DFT results

* LaTa2Fe3 in P4/mmm, No. 123, magnetic moments reversed on every other (110) plane: DFT (r2SCAN) density of states within about 0.4 eV of the Fermi level 0.640 states/eV per atom, largest spin moment on one atom 1.028 μB
* Ti5NbIr6 in Immm, No. 71, fixed Ti5NbCo6 cell: DFT (r2SCAN) density of states within about 0.4 eV of the Fermi level 0.499 states/eV per atom, shear modulus (Hill average) 161.0 GPa, Young's modulus (Hill average) 432.1 GPa, Poisson's ratio (Hill average) 0.342, longitudinal speed of sound in a polycrystal 6.490 km/s, transverse speed of sound in a polycrystal 3.181 km/s
* Ni8In2Sb in C2/m, No. 12: DFT-PBEsol density of states within about 0.4 eV of the Fermi level 1.066 states/eV per atom
* TaW3Se6Te2 in P-6m2: OFR2 density of states within about 0.4 eV of the Fermi level 0.262 states/eV per atom
* HfSc3Zn2Al6 in R3m, No. 160: vdW-DF3-opt1 density of states within about 0.4 eV of the Fermi level 0.641 states/eV per atom
* orthorhombic TiNiSi in Pnma, No. 62, +2% strain along the [100] axis, no transverse cell relaxation: DFT (r2SCAN) density of states within about 0.4 eV of the Fermi level 0.487 states/eV per atom, energy relative to the unstrained cell 4.495 meV/atom, uniaxial stress, positive in tension 5.845 GPa
* Li2GaMnSe4 in P2/m, No. 10, magnetic moments reversed on every other (100) plane: DFT-PBEsol density of states within about 0.4 eV of the Fermi level 0.367 states/eV per atom, largest spin moment on one atom 3.414 μB, energy relative to the ferromagnetic start 98.08 meV per Mn atom
* Cr3WTi2C6 in C2/m: DFT-PBEsol density of states within about 0.4 eV of the Fermi level 0.639 states/eV per atom, spin polarisation near the Fermi level 27.80 %, largest spin moment on one atom 0.976 μB
* Ti2Ir2CoCuAl2 in P-4m2, No. 115, 120-degree spiral spin configuration: DFT (LDA) density of states within about 0.4 eV of the Fermi level 0.643 states/eV per atom, largest spin moment on one atom 0.742 μB, energy relative to the parallel start 9.227 meV per Co atom
* Pt2CoPdNi4Si4 in Amm2, No. 38, under biaxial strain of -1% in the (001) plane: DFT (r2SCAN) density of states within about 0.4 eV of the Fermi level 0.316 states/eV per atom, energy relative to the unstrained cell 2.507 meV/atom, mean in-plane stress, positive in tension -3.370 GPa
* TaWO5 in C2/c, No. 15: DFT (r2SCAN) density of states within about 0.4 eV of the Fermi level 0.374 states/eV per atom
* Cu4Al in P213, +2% biaxial strain in the (110) plane: DFT (LDA) (remark: doubtful) density of states within about 0.4 eV of the Fermi level 0.296 states/eV per atom
* Ga2B4AsSb5 in Pmm2, No. 25: DFT-PBEsol density of states within about 0.4 eV of the Fermi level 0.073 states/eV per atom, shear modulus (Hill average) 57.91 GPa, Young's modulus (Hill average) 141.8 GPa, Poisson's ratio (Hill average) 0.224, Vickers hardness (empirical estimate) 8.744 GPa, longitudinal speed of sound in a polycrystal 5.242 km/s
* PuAl3 in Pm-3m: DFT (r2SCAN) density of states within about 0.4 eV of the Fermi level 0.910 states/eV per atom, largest spin moment on one atom 5.198 μB
* Sn3Si3C4Ge2 in P3m1, No. 156, P = 3 GPa: rVV10 density of states within about 0.4 eV of the Fermi level 0.138 states/eV per atom
* Ti3Ni4Ge4 in Immm, No. 71: DFT (r2SCAN) density of states within about 0.4 eV of the Fermi level 0.551 states/eV per atom